Relaxed structures from a DFT study of an extra S atom in amorphous TaN

They can include metastable forms, forms that only their symmetry keeps from distorting, and reference structures, such as a clean host or a free molecule. Many lattices were held, and may come from another functional. Learned potentials proposed many of the starting structures, and made any amorphous part.

A cell of the glass with one added S atom (56 N, 1 S and 56 Ta atoms), relaxed in r2SCAN:
113
Lattice="10.8388 -0.2124 0.128 -0.2173 11.0257 0.0145 0.1401 0.0187 11.3057" pbc="T T T"
N 2.797 2.893 0.063
N 4.278 10.69 0.275
Ta 9.495 3.461 0.457
N 7.164 7.761 0.527
N 1.55 9.264 0.621
N 8.005 1.943 0.663
Ta 0.06 10.938 0.836
Ta 0.468 5.715 1.043
N 10.104 7.26 1.013
Ta 5.841 9.438 0.979
N 5.447 2.179 1.247
N 2.122 0.734 1.516
Ta 1.171 2.67 1.506
Ta 6.887 3.717 1.464
N 5.129 5.005 1.528
Ta 3.936 3.477 1.714
Ta 3.623 6.548 1.752
Ta 8.204 0.217 1.917
N 2.268 4.85 1.927
Ta 3.138 9.972 2.015
Ta 6.372 6.568 2.09
Ta 8.648 8.349 2.089
N 10.202 0.841 2.449
N 10.467 3.685 2.355
Ta 0.653 8.321 2.374
N 2.68 8.015 2.765
N 0.122 6.343 3.046
Ta 5.58 0.995 3.145
Ta 9.126 4.984 3.213
N 7.084 4.728 3.254
N 7.61 1.71 3.391
N 4.088 2.571 3.462
N 7.358 7.681 3.541
Ta 2.741 0.973 3.608
N 1.265 2.541 3.598
Ta 5.744 9.072 3.561
Ta 1.14 4.683 3.85
Ta 9.815 2.228 3.946
N 4.997 6.875 3.903
N 9.909 8.347 3.854
N 1.308 10.14 3.928
N 4.039 10.267 3.93
Ta 10.128 10.382 3.863
Ta 2.549 8.603 4.744
Ta 7.055 3.191 4.8
Ta 6.807 6.03 4.875
N 1.991 6.477 5.018
Ta -0.014 7.021 5.042
N 8.835 6.148 5.096
Ta 8.284 8.555 5.136
Ta 7.718 0.386 5.23
N 2.653 4.096 5.339
N 5.447 4.448 5.33
N 10.666 0.829 5.386
Ta 3.871 5.805 5.378
N 5.894 1.38 5.518
Ta 4.239 2.718 5.498
Ta 1.216 2.611 5.75
N 2.887 1.061 5.751
N 8.553 2.333 5.884
Ta 4.46 10.6 5.939
Ta 1.078 10.724 6.043
N 6.527 9.689 6.106
Ta 9.497 4.354 6.197
N 3.946 8.451 6.2
N 1.143 8.594 6.282
N 6.262 6.611 6.827
Ta 1.573 5.218 6.859
N 8.627 8.166 7.055
N 10.564 6.027 7.191
Ta 9.77 1.344 7.289
N 3.621 5.784 7.306
Ta 5.581 8.335 7.388
Ta 5.682 4.557 7.462
N 1.181 1.65 7.646
N 4.229 2.963 7.553
N 7.799 4.82 7.6
N 10.194 10.281 7.552
Ta 6.061 1.745 7.766
Ta 10.507 8.183 7.824
Ta 8.037 10.016 7.786
Ta 3.319 0.996 7.933
Ta 2.638 9.018 7.853
N 9.974 3.363 8.123
Ta 7.95 6.687 8.352
N 1.843 4.415 8.833
N 4.236 8.081 8.944
N 6.891 8.652 9.045
Ta 0.696 10.943 8.97
Ta 8.206 3.613 9.146
N 7.566 1.636 9.188
Ta 10.806 5.318 9.274
Ta 2.973 6.343 9.296
Ta 0.559 2.731 9.369
N 2.712 10.485 9.368
Ta 3.529 3.451 9.457
N 4.815 1.527 9.554
N 9.612 7.342 9.597
S 5.244 5.045 9.832
Ta 5.766 7.366 10.309
Ta 9.156 0.811 10.418
Ta 8.394 9.036 10.438
N 1.28 6.304 10.531
Ta 0.51 8.238 10.547
N 10.233 10.049 10.507
Ta 3.474 9.014 10.697
Ta 3.157 0.918 10.899
Ta 6.31 1.165 10.972
N 7.815 4.318 11.015
Ta 8.677 6.153 11.195
N 3.698 6.99 11.179
N 7.369 10.639 11.243
N 10.891 1.771 11.381

A cell of the glass after its guest was taken out (56 N and 56 Ta atoms), relaxed in r2SCAN:
112
Lattice="10.8388 -0.2124 0.128 -0.2173 11.0257 0.0145 0.1401 0.0187 11.3057" pbc="T T T"
N 2.838 2.891 0.088
N 4.271 10.639 0.259
Ta 9.489 3.447 0.447
N 7.175 7.691 0.502
N 1.553 9.236 0.609
N 7.986 1.924 0.667
Ta 0.056 10.939 0.836
Ta 5.825 9.368 0.945
Ta 0.489 5.696 1.024
N 10.112 7.261 0.981
N 5.422 2.151 1.263
Ta 6.88 3.692 1.443
N 5.153 5.002 1.38
N 2.132 0.71 1.534
Ta 1.195 2.673 1.497
Ta 3.948 3.494 1.748
Ta 3.662 6.576 1.682
Ta 8.197 0.187 1.906
N 2.281 4.857 1.915
Ta 3.137 9.928 2.005
Ta 6.377 6.547 2.104
Ta 8.636 8.324 2.082
N 10.474 3.678 2.342
Ta 0.651 8.289 2.342
N 10.182 0.834 2.443
N 2.673 7.995 2.755
N 0.102 6.328 3.021
Ta 5.557 0.967 3.147
Ta 9.107 4.968 3.176
N 7.047 4.697 3.252
N 7.577 1.656 3.412
N 4.128 2.587 3.515
Ta 5.749 9.058 3.528
Ta 2.776 0.986 3.601
N 1.278 2.544 3.576
N 7.353 7.685 3.57
Ta 1.13 4.684 3.829
N 9.913 8.336 3.837
Ta 9.832 2.22 3.938
N 4.988 6.83 3.893
N 4.028 10.227 3.898
Ta 10.158 10.376 3.855
N 1.327 10.134 3.951
Ta 2.569 8.595 4.737
Ta 7.085 3.166 4.798
Ta 6.828 6.015 4.893
N 1.971 6.478 4.994
Ta -0.026 7.028 5.025
N 8.841 6.112 5.068
Ta 8.292 8.636 5.115
Ta 7.658 0.358 5.248
N 2.636 4.095 5.327
Ta 3.86 5.739 5.31
N 10.693 0.837 5.367
N 5.523 4.447 5.477
Ta 4.272 2.775 5.571
Ta 1.236 2.606 5.719
N 2.915 1.072 5.763
N 5.93 1.486 5.754
N 8.573 2.328 5.871
Ta 4.467 10.675 5.864
Ta 1.065 10.726 6.055
Ta 9.499 4.349 6.181
N 3.982 8.581 6.21
N 1.16 8.593 6.264
N 6.481 9.831 6.341
Ta 1.548 5.23 6.833
N 6.322 6.696 6.796
N 8.653 8.205 7.04
N 3.603 5.889 7.23
N 10.533 6.036 7.174
Ta 9.787 1.357 7.26
Ta 5.597 8.351 7.416
N 10.209 10.286 7.533
N 1.169 1.657 7.63
N 4.15 3.054 7.617
Ta 5.558 4.763 7.619
N 7.704 4.823 7.594
Ta 10.536 8.184 7.813
Ta 8.082 10.035 7.824
Ta 5.961 1.869 7.912
Ta 2.656 9.036 7.851
Ta 3.267 1.028 7.974
N 9.951 3.371 8.111
Ta 7.968 6.672 8.323
N 1.847 4.406 8.783
N 4.25 8.092 8.943
Ta 0.697 10.946 8.981
Ta 8.175 3.634 9.145
N 6.913 8.573 9.078
N 7.53 1.659 9.235
Ta 2.959 6.34 9.2
Ta 10.792 5.309 9.256
Ta 0.569 2.732 9.36
N 2.705 10.458 9.383
Ta 3.535 3.522 9.505
N 4.75 1.52 9.591
N 9.622 7.338 9.582
Ta 5.762 7.248 10.336
Ta 9.145 0.806 10.412
N 1.283 6.297 10.513
Ta 0.537 8.219 10.518
Ta 8.425 9.016 10.465
N 10.236 10.033 10.518
Ta 3.5 8.953 10.677
Ta 3.15 0.891 10.922
Ta 6.311 1.149 10.99
N 7.777 4.315 11.011
N 3.784 6.86 11.056
Ta 8.696 6.133 11.177
N 7.353 10.611 11.241
N 10.893 1.771 11.376

A cell of the glass after its guest was taken out (56 N and 56 Ta atoms), relaxed in r2SCAN:
112
Lattice="10.8388 -0.2124 0.128 -0.2173 11.0257 0.0145 0.1401 0.0187 11.3057" pbc="T T T"
N 2.97 2.905 0.06
N 4.331 10.637 0.259
Ta 9.481 3.434 0.422
N 7.063 7.59 0.493
N 1.584 9.243 0.626
N 8.02 1.907 0.687
Ta 0.139 10.942 0.822
Ta 5.847 9.322 0.915
Ta 0.429 5.715 1.029
N 10.043 7.291 1.016
N 5.487 2.107 1.326
N 5.181 4.973 1.288
Ta 1.252 2.727 1.447
N 2.221 0.75 1.522
Ta 6.903 3.698 1.47
Ta 4.001 3.468 1.723
Ta 3.524 6.52 1.746
Ta 8.236 0.126 1.907
N 2.277 4.837 1.891
Ta 3.184 9.927 1.984
N 10.526 3.711 2.245
Ta 6.331 6.469 2.234
Ta 8.51 8.223 2.201
N 10.219 0.749 2.42
Ta 0.607 8.297 2.353
N 2.639 8.064 2.747
N 0.13 6.328 3.049
Ta 9.121 4.972 3.148
Ta 5.759 1.095 3.244
N 7.075 4.714 3.32
N 7.801 1.552 3.52
N 1.242 2.546 3.54
N 4.072 2.469 3.487
N 4.627 6.372 3.478
Ta 5.821 9.322 3.549
Ta 2.62 1 3.648
Ta 9.868 2.302 3.735
Ta 1.202 4.708 3.816
N 7.067 7.625 3.787
N 9.854 8.337 3.917
Ta 10.078 10.345 3.888
N 4.015 10.38 3.874
N 1.263 10.251 3.982
Ta 2.508 8.678 4.735
Ta 7.155 3.101 4.796
N 8.976 6.097 5.024
N 2.031 6.514 4.993
Ta 0.046 7.035 5.069
Ta 7.033 5.813 5.16
Ta 8.209 8.507 5.199
N 2.648 4.081 5.316
Ta 3.935 5.838 5.29
Ta 7.854 0.391 5.432
N 10.283 0.846 5.359
Ta 4.227 2.742 5.521
N 5.521 4.336 5.477
N 5.932 1.421 5.568
Ta 1.06 2.616 5.655
N 2.914 1.11 5.789
Ta 4.502 10.666 5.892
N 3.988 8.555 6.069
Ta 1.034 10.841 6.112
Ta 9.485 4.305 6.203
N 6.587 9.702 6.177
N 5.606 6.641 6.271
N 1.141 8.661 6.261
N 8.176 2.41 6.41
Ta 1.582 5.203 6.83
N 8.842 8.16 7.042
N 10.614 6.033 7.181
N 3.484 5.816 7.303
Ta 5.602 8.277 7.349
Ta 9.732 1.411 7.435
N 7.644 5.064 7.376
N 1.159 1.683 7.61
N 4.293 3.058 7.593
Ta 5.467 4.9 7.607
N 10.239 10.329 7.621
Ta 6.113 1.87 7.829
Ta 2.73 9.093 7.788
Ta 8.152 9.929 7.838
Ta 3.332 1.081 7.95
Ta 10.637 8.199 7.918
N 9.946 3.469 8.183
Ta 8.028 6.767 8.351
N 1.812 4.409 8.802
N 4.239 8.068 8.883
Ta 0.773 10.959 9.008
Ta 8.105 3.767 9.055
N 6.949 8.616 9.056
N 7.56 1.756 9.292
Ta 10.756 5.314 9.271
Ta 2.936 6.337 9.252
N 2.816 10.494 9.342
Ta 0.598 2.74 9.384
N 4.847 1.539 9.547
Ta 3.531 3.535 9.473
N 9.646 7.307 9.641
Ta 5.746 7.202 10.175
Ta 9.185 0.794 10.429
Ta 8.445 8.984 10.498
N 10.272 10.025 10.534
N 1.285 6.294 10.555
Ta 0.553 8.208 10.572
Ta 3.54 8.965 10.645
Ta 3.243 0.902 10.901
Ta 6.359 1.16 10.981
N 7.765 4.286 10.983
N 3.845 6.879 11.059
Ta 8.643 6.107 11.214
N 7.355 10.6 11.226
N 10.937 1.764 11.38

A cell of the glass after its guest was taken out (56 N and 56 Ta atoms), relaxed in r2SCAN:
112
Lattice="10.8388 -0.2124 0.128 -0.2173 11.0257 0.0145 0.1401 0.0187 11.3057" pbc="T T T"
N 4.084 7.42 0.092
N 4.27 10.623 0.25
Ta 9.484 3.413 0.399
N 7.048 7.518 0.35
N 7.996 1.855 0.658
Ta 5.668 9.127 0.731
N 1.486 9.25 0.703
Ta 0.091 10.948 0.809
Ta 0.433 5.713 1.03
N 10.06 7.256 0.998
N 5.47 2.089 1.326
N 5.19 4.963 1.301
Ta 1.228 2.739 1.444
Ta 6.908 3.662 1.438
N 2.173 0.789 1.483
Ta 3.975 3.479 1.686
Ta 8.159 0.101 1.91
N 2.309 4.879 1.926
Ta 3.691 6.533 1.9
Ta 3.076 9.999 1.96
Ta 6.424 6.439 2.112
Ta 8.575 8.247 2.106
N 10.519 3.745 2.247
N 10.169 0.758 2.405
Ta 0.576 8.305 2.359
N 2.647 8.043 2.713
N 0.114 6.343 3.047
Ta 9.089 4.974 3.181
Ta 5.746 1.18 3.292
N 7.069 4.667 3.273
Ta 5.815 9.346 3.253
N 7.771 1.623 3.537
N 1.232 2.582 3.538
N 4.045 2.56 3.469
N 4.837 6.414 3.6
N 7.115 7.735 3.575
Ta 2.639 1.046 3.654
Ta 9.825 2.329 3.717
Ta 1.205 4.748 3.831
N 4.051 10.427 3.775
N 9.818 8.368 3.887
N 1.276 10.26 3.871
Ta 10.064 10.37 3.873
Ta 2.465 8.675 4.668
Ta 7.109 3.195 4.87
Ta 6.767 6.042 4.969
N 8.815 6.142 5.036
N 1.963 6.539 5.007
Ta -0.05 7.051 5.025
Ta 8.132 8.495 5.163
N 10.244 0.863 5.337
Ta 7.845 0.434 5.427
N 2.627 4.129 5.385
Ta 3.892 5.984 5.361
Ta 4.274 2.863 5.498
N 5.5 4.521 5.497
N 5.92 1.421 5.566
Ta 1.008 2.657 5.61
N 3.044 1.119 5.75
Ta 4.537 10.622 5.788
N 4.051 8.361 5.875
Ta 1.09 10.879 6.06
Ta 9.504 4.328 6.211
N 1.147 8.696 6.199
N 6.594 9.696 6.192
N 8.164 2.382 6.455
Ta 1.585 5.278 6.885
N 8.944 8.181 6.964
Ta 5.625 8.084 7.1
N 10.558 6.031 7.184
N 3.583 5.927 7.303
Ta 9.781 1.392 7.411
N 7.717 4.914 7.438
N 1.222 1.657 7.566
N 4.288 3.104 7.56
Ta 2.832 9.111 7.648
N 10.278 10.324 7.604
Ta 6.157 1.922 7.742
Ta 5.631 4.839 7.651
Ta 8.191 9.892 7.769
Ta 3.348 1.127 7.881
Ta 10.734 8.161 7.884
N 10.065 3.435 8.167
Ta 8.119 6.699 8.186
N 1.945 4.393 8.801
N 4.278 8.101 8.803
N 7.003 8.49 8.872
Ta 0.802 10.917 9.005
Ta 8.222 3.662 9.069
Ta 0.007 5.489 9.18
Ta 2.958 6.431 9.236
N 2.933 10.59 9.172
N 7.532 1.719 9.29
Ta 0.671 2.709 9.376
Ta 3.727 3.568 9.498
N 4.824 1.665 9.569
N 4.766 5.303 9.622
N 9.653 7.301 9.587
Ta 5.731 7.107 9.906
Ta 9.16 0.77 10.394
Ta 8.421 8.959 10.431
Ta 0.556 8.209 10.54
Ta 3.195 9.092 10.543
N 10.237 10.016 10.499
N 1.399 6.266 10.592
Ta 3.239 0.941 10.871
Ta 6.332 1.127 10.973
N 7.766 4.256 10.954
Ta 8.697 6.071 11.153
N 7.268 10.523 11.201
N 3.004 2.972 11.328
N 10.92 1.743 11.358

A cell of the glass after its guest was taken out (56 N and 56 Ta atoms), relaxed in r2SCAN:
112
Lattice="10.8388 -0.2124 0.128 -0.2173 11.0257 0.0145 0.1401 0.0187 11.3057" pbc="T T T"
N 2.815 2.923 0.045
N 4.317 10.675 0.232
Ta 9.471 3.475 0.411
N 7.021 7.605 0.368
N 8.002 1.927 0.649
N 1.581 9.288 0.603
Ta 0.059 10.968 0.825
Ta 5.852 9.339 0.868
Ta 0.456 5.725 1.036
N 10.088 7.274 0.977
N 5.437 2.164 1.245
Ta 6.872 3.711 1.43
N 5.122 4.996 1.419
N 2.143 0.753 1.511
Ta 1.173 2.71 1.504
Ta 3.942 3.469 1.73
Ta 3.595 6.513 1.774
Ta 8.196 0.19 1.889
N 2.26 4.846 1.928
Ta 3.176 9.976 1.951
Ta 6.382 6.526 2.078
Ta 8.627 8.285 2.097
N 10.432 3.681 2.327
Ta 0.632 8.332 2.334
N 10.194 0.847 2.443
N 2.658 8.046 2.727
N 0.104 6.36 3.032
Ta 5.586 0.989 3.139
Ta 9.104 4.982 3.185
N 7.066 4.711 3.261
N 7.615 1.699 3.4
N 4.123 2.579 3.501
N 7.289 7.635 3.535
Ta 5.654 8.999 3.455
Ta 2.773 0.996 3.566
N 1.276 2.577 3.595
N 4.912 6.784 3.678
Ta 1.149 4.715 3.861
N 9.872 8.4 3.867
N 4.058 10.327 3.912
Ta 10.119 10.4 3.856
Ta 9.831 2.231 3.951
N 1.297 10.23 3.97
Ta 2.527 8.659 4.691
Ta 7.099 3.204 4.775
Ta 6.824 6.023 4.991
N 8.867 6.168 5.044
N 1.987 6.509 4.975
Ta -0.011 7.076 5.029
Ta 8.166 8.51 5.135
Ta 7.704 0.377 5.228
N 2.707 4.169 5.326
N 10.711 0.858 5.381
N 5.479 4.51 5.43
Ta 3.932 6.003 5.383
Ta 4.305 2.812 5.548
N 5.898 1.414 5.558
N 2.949 1.117 5.742
Ta 1.292 2.656 5.74
N 8.547 2.345 5.898
N 4.017 8.31 6.01
Ta 4.538 10.599 5.954
Ta 9.521 4.38 6.144
N 6.589 9.66 6.108
Ta 1.102 10.783 6.072
N 1.197 8.637 6.245
Ta 1.587 5.25 6.845
N 8.921 8.241 6.949
N 10.562 6.064 7.183
Ta 5.671 8.118 7.155
Ta 9.826 1.387 7.263
N 3.576 5.879 7.312
N 7.67 4.938 7.377
N 1.214 1.68 7.636
N 4.221 3.085 7.595
Ta 5.581 4.806 7.607
N 10.276 10.318 7.562
Ta 8.141 9.99 7.729
Ta 6.028 1.835 7.828
Ta 2.814 9.067 7.76
Ta 3.328 1.037 7.939
Ta 10.706 8.217 7.887
N 9.95 3.404 8.096
Ta 8.08 6.733 8.156
N 1.902 4.423 8.847
N 4.278 8.037 8.844
N 6.979 8.536 8.875
Ta 0.749 10.955 9.013
Ta 8.159 3.721 9.059
N 7.523 1.759 9.247
Ta 10.806 5.313 9.262
Ta 2.954 6.357 9.301
N 2.799 10.498 9.33
Ta 0.585 2.757 9.358
Ta 3.664 3.556 9.52
N 4.795 1.598 9.574
N 4.813 5.211 9.607
N 9.635 7.344 9.577
Ta 5.711 7.081 9.986
Ta 9.155 0.817 10.385
Ta 8.373 8.99 10.374
N 1.268 6.326 10.542
N 10.207 10.056 10.501
Ta 0.546 8.261 10.559
Ta 3.526 8.993 10.631
Ta 3.175 0.924 10.906
Ta 6.327 1.162 10.969
N 7.749 4.322 10.966
Ta 8.682 6.143 11.145
N 3.758 6.977 11.176
N 7.372 10.616 11.193
N 10.887 1.791 11.36

A cell of the glass with one added S atom (56 N, 1 S and 56 Ta atoms), relaxed in r2SCAN:
113
Lattice="10.8388 -0.2124 0.128 -0.2173 11.0257 0.0145 0.1401 0.0187 11.3057" pbc="T T T"
N 4.31 10.666 0.219
Ta 9.468 3.454 0.329
N 7.017 7.594 0.326
N 8.006 1.912 0.618
N 1.589 9.278 0.567
Ta 5.838 9.32 0.77
Ta 0.117 10.956 0.771
N 10.088 7.303 0.935
Ta 0.416 5.723 1.026
N 5.469 2.118 1.281
Ta 1.235 2.751 1.43
Ta 6.892 3.712 1.386
N 5.097 5.02 1.386
N 2.202 0.769 1.494
Ta 3.476 6.453 1.615
Ta 3.969 3.442 1.695
Ta 8.22 0.14 1.846
N 2.232 4.792 1.849
Ta 3.146 9.936 1.93
Ta 6.438 6.5 2.046
Ta 8.611 8.278 2.08
N 10.473 3.719 2.196
Ta 0.625 8.317 2.295
N 10.217 0.775 2.367
N 2.639 8.018 2.65
N 0.091 6.349 2.999
Ta 9.087 4.998 3.12
Ta 5.764 1.139 3.197
N 7.049 4.753 3.238
Ta 5.854 9.32 3.345
N 7.778 1.627 3.45
N 4.036 2.494 3.461
N 1.25 2.592 3.504
Ta 2.59 1.003 3.637
N 7.214 7.67 3.55
Ta 9.828 2.322 3.663
S 4.695 6.922 3.801
N 9.868 8.375 3.841
N 4.051 10.402 3.76
Ta 10.111 10.377 3.837
Ta 1.165 4.732 3.854
N 1.327 10.167 3.85
Ta 2.569 8.622 4.654
Ta 7.115 3.18 4.765
N 1.897 6.429 4.939
Ta 6.824 5.956 5.04
N 8.853 6.143 4.984
Ta -0.035 7.085 4.98
Ta 8.164 8.524 5.11
Ta 7.9 0.445 5.344
N 10.189 0.871 5.284
N 5.466 4.383 5.41
N 5.936 1.432 5.454
Ta 4.204 2.772 5.468
Ta 0.978 2.567 5.571
N 2.558 4.023 5.588
Ta 3.725 5.758 5.686
N 3.033 1.046 5.763
Ta 4.496 10.677 5.774
Ta 1.125 10.801 6.037
Ta 9.414 4.364 6.101
N 4.055 8.653 6.074
N 6.645 9.747 6.107
N 1.146 8.631 6.157
N 8.158 2.409 6.383
N 5.486 6.453 6.601
Ta 1.325 5.19 6.938
N 8.871 8.248 6.934
N 10.439 6.124 7.196
N 2.812 6.543 7.298
Ta 5.678 8.282 7.267
Ta 9.77 1.403 7.379
N 7.79 4.984 7.368
N 1.235 1.668 7.533
N 10.274 10.371 7.527
Ta 6.274 1.828 7.637
N 4.405 3.002 7.558
Ta 5.773 4.66 7.642
Ta 2.727 8.94 7.701
Ta 8.178 9.976 7.763
Ta 3.407 1.023 7.894
Ta 10.656 8.285 7.853
N 10.177 3.553 8.028
Ta 8.191 6.749 8.211
N 1.967 4.384 8.831
N 4.324 8.087 8.843
N 7.017 8.573 8.935
Ta 8.254 3.67 8.999
Ta 0.794 10.967 8.955
N 7.61 1.659 9.177
Ta 0.677 2.736 9.316
Ta 10.717 5.328 9.339
Ta 2.893 6.327 9.303
N 2.834 10.465 9.258
N 4.771 5.27 9.356
Ta 3.735 3.479 9.472
N 4.816 1.601 9.584
N 9.68 7.355 9.59
Ta 5.757 7.105 9.966
Ta 9.205 0.825 10.363
Ta 8.451 8.985 10.405
N 1.283 6.327 10.546
Ta 0.597 8.263 10.46
N 10.268 10.065 10.478
Ta 3.527 8.987 10.576
Ta 3.195 0.895 10.869
Ta 6.341 1.161 10.947
N 7.715 4.269 10.875
N 3.793 6.962 11.085
N 7.365 10.605 11.14
Ta 8.661 6.098 11.152
N 10.936 1.786 11.319
N 3.031 2.935 11.306

A cell of the glass with one added S atom (56 N, 1 S and 56 Ta atoms), relaxed in r2SCAN:
113
Lattice="11.1741 0.145 -0.0161 0.1468 11.2452 0.08 -0.0188 0.0754 10.7747" pbc="T T T"
N 7.52 1.537 0.129
N 2.384 1.837 0.14
N 10.046 3.974 0.098
Ta 3.851 3.53 0.312
Ta 10.366 9.316 0.281
Ta 10.412 6.2 0.381
Ta 1.85 7.84 0.372
Ta 7.747 7.97 0.478
Ta 6.82 4.928 0.603
Ta 3.852 0.457 0.743
Ta 7.93 10.915 1.112
Ta 5.403 9.331 1.257
N 10.683 1.828 1.499
N 9.711 7.743 1.534
Ta 6.347 2.204 1.601
N 3.85 5.23 1.596
N 3.792 7.936 1.632
Ta 1.699 5.045 1.686
N 5.608 0.148 1.828
N 7.895 3.725 1.863
N 9.753 10.512 1.897
N 6.677 6.392 2.073
S 0.947 9.308 2.086
Ta 1.721 2.003 2.236
Ta 9.992 3.697 2.216
N 7.368 9.138 2.288
N 2.672 0.185 2.416
N 10.888 5.531 2.391
N 7.977 1.052 2.72
Ta 4.161 3.659 2.944
Ta 3.119 9.407 3.02
Ta 9.88 0.801 3.123
Ta 0.382 7.169 3.186
Ta 9.372 8.985 3.176
Ta 3.791 6.506 3.252
Ta 7.044 4.754 3.474
N 0.509 2.796 3.613
Ta 6.863 7.621 3.627
Ta 4.356 0.663 3.676
N 5.83 2.519 3.683
N 2.499 4.871 3.758
N 2.243 7.65 4.104
N 5.106 5.066 4.163
N 8.832 4.145 4.298
N 4.978 7.918 4.413
N 10.557 10.192 4.49
Ta 7.277 1.325 4.592
Ta 9.242 6.193 4.645
N 3.443 10.343 4.793
N 8.459 8.402 4.897
Ta 2.363 3.027 5.012
N 9.326 1.452 5.127
Ta 10.419 3.279 5.133
N 6.174 11.139 5.06
N 11.218 6.745 5.2
N 7.147 6.278 5.305
N 4.024 1.692 5.508
Ta 5.235 3.438 5.561
Ta 2.119 6.008 5.573
N 1.195 1.394 5.702
Ta 1.941 9.032 5.696
Ta 10.868 0.198 5.903
Ta 4.995 6.233 5.949
Ta 10.283 8.53 5.942
Ta 5.102 9.488 5.946
N 7.089 2.65 6.209
N 0.868 4.022 6.165
N 3.568 4.532 6.221
Ta 2.9 0.261 6.479
Ta 7.662 4.72 6.516
Ta 7.437 8.087 6.653
Ta 5.76 0.859 7.024
Ta 10.793 5.638 6.956
N 3.282 9.478 7.115
N 0.436 9.561 7.101
N 9.581 3.881 7.241
Ta 8.709 1.936 7.282
N 6.681 9.971 7.332
N 5.405 7.792 7.434
N 9.535 11.202 7.44
Ta 0.886 2.376 7.549
N 1.527 6.364 7.596
N 4.994 2.714 7.873
Ta 3.293 7.493 7.902
N 1.73 0.533 8.314
Ta 4.044 4.485 8.266
N 4.456 11.323 8.318
N 7.223 1.053 8.432
Ta 0.408 7.981 8.535
Ta 8.959 7.452 8.7
Ta 8.242 10.258 8.733
N 2.051 3.642 8.764
Ta 6.311 6.336 8.758
Ta 11.119 11.204 8.793
Ta 3.344 1.77 8.991
Ta 5.523 9.253 9.045
N 10.778 2.013 9.121
N 10.66 6.092 9.052
Ta 2.811 10.026 9.085
Ta 8.937 4.474 9.161
Ta 6.57 2.791 9.458
Ta 1.614 5.587 9.555
N 5.351 4.772 9.944
N 0.955 9.56 9.956
N 9.5 11.134 10.222
N 8.143 6.139 10.272
N 5.777 7.681 10.403
N 6.888 9.982 10.443
N 4.937 1.956 10.517
Ta 0.843 3.159 10.465
Ta 9.427 1.963 10.609
N 4.107 10.015 10.591
Ta 4.126 6.531 10.773

A cell of the glass after its guest was taken out (56 N and 56 Ta atoms), relaxed in r2SCAN:
112
Lattice="11.1741 0.145 -0.0161 0.1468 11.2452 0.08 -0.0188 0.0754 10.7747" pbc="T T T"
N 7.514 1.513 0.121
N 2.379 1.858 0.114
N 9.992 4.019 0.087
Ta 3.835 3.536 0.301
Ta 10.421 6.234 0.416
Ta 10.43 9.311 0.409
Ta 1.816 7.874 0.463
Ta 7.724 8.004 0.533
Ta 6.795 4.949 0.598
Ta 3.809 0.47 0.741
Ta 8.067 10.905 1.12
Ta 5.406 9.392 1.308
N 10.745 1.939 1.36
Ta 6.353 2.187 1.595
N 3.84 5.236 1.599
N 9.667 7.768 1.564
N 3.766 7.983 1.631
Ta 1.684 5.076 1.706
N 5.558 0.173 1.864
N 7.882 3.757 1.87
N 10.034 10.552 1.98
N 6.698 6.44 2.089
Ta 1.672 2.019 2.211
Ta 9.985 3.758 2.187
N 2.466 0.125 2.326
N 7.428 9.225 2.317
N 10.873 5.6 2.486
N 7.984 1.05 2.685
Ta 4.14 3.647 2.936
Ta 2.936 9.43 2.894
Ta 0.434 7.316 3.027
Ta 9.92 1.012 3.064
Ta 3.813 6.521 3.257
Ta 9.533 9.057 3.267
Ta 7.031 4.777 3.474
Ta 4.299 0.582 3.632
N 0.394 2.736 3.605
Ta 6.922 7.696 3.608
N 5.811 2.488 3.67
N 2.49 4.887 3.766
N 2.245 7.649 4.042
N 5.102 5.049 4.16
N 8.787 4.2 4.37
N 5.026 7.878 4.451
Ta 7.262 1.265 4.562
Ta 9.336 6.237 4.565
N 11.09 9.68 4.59
N 3.384 10.274 4.728
Ta 2.356 3.002 5.004
N 8.532 8.454 4.95
N 6.135 11.102 5.04
N 9.352 1.401 5.061
Ta 10.378 3.299 5.189
N 7.198 6.293 5.245
N 11.241 6.843 5.281
N 3.999 1.653 5.48
Ta 5.227 3.403 5.549
Ta 2.119 6.013 5.568
Ta 1.86 9.047 5.591
N 1.175 1.36 5.681
Ta 4.988 6.209 5.94
Ta 11.036 11.373 5.949
Ta 5.066 9.456 5.952
N 0.869 4.03 6.146
N 7.094 2.627 6.161
N 3.561 4.504 6.212
Ta 10.241 8.481 6.153
Ta 7.701 4.716 6.431
Ta 2.87 0.233 6.467
Ta 7.414 8.067 6.632
Ta 5.767 0.833 7.008
Ta 10.814 5.647 6.995
N 3.202 9.443 7.081
N 9.56 3.886 7.237
N 0.464 9.519 7.176
Ta 8.698 1.905 7.255
N 6.675 9.955 7.335
N 5.387 7.782 7.433
N 9.519 11.152 7.403
Ta 0.892 2.36 7.528
N 1.512 6.394 7.636
N 4.993 2.7 7.861
Ta 3.284 7.49 7.888
N 1.726 0.521 8.319
Ta 4.029 4.471 8.256
N 4.434 11.31 8.28
N 7.216 1.039 8.424
Ta 6.267 6.327 8.746
Ta 8.931 7.428 8.709
Ta 0.391 7.975 8.656
N 2.027 3.642 8.761
Ta 8.254 10.228 8.754
Ta 11.113 11.19 8.783
Ta 3.334 1.755 8.975
N 10.752 2.01 9.059
Ta 8.911 4.49 9.146
N 10.653 6.093 9.083
Ta 5.545 9.235 9.072
Ta 2.818 10.015 9.081
Ta 6.558 2.777 9.457
Ta 1.619 5.579 9.598
N 5.328 4.766 9.94
N 0.982 9.62 10.067
N 9.538 11.121 10.249
N 8.099 6.158 10.267
N 5.774 7.67 10.42
N 4.919 1.954 10.516
Ta 9.406 1.978 10.545
Ta 0.804 3.158 10.486
N 6.918 9.993 10.489
N 4.149 10.047 10.58
Ta 4.099 6.553 10.784
